Calculated properties

CoPt₂Ni (No. 166), (112̄0) face, thickness t = 4.0 Å by HSE06 => net magnetic moment 1.08 μB per atom
WTi₂O₆, (101̄0) thin film, slab thickness of about 13 Å, indexed in the ordered cell, Ti atoms nearest the surface replaced with V by HSE06 => net magnetic moment 0.30 μB per atom
Rb2MgCrH6 (P-3m1) by r2SCAN => net magnetic moment 0.20 μB per atom
Cu₂NiO₃ (No. 59), (100) face, thickness t = 7.9 Å by r2SCAN (remark: not the ground state) => net magnetic moment 0.33 μB per atom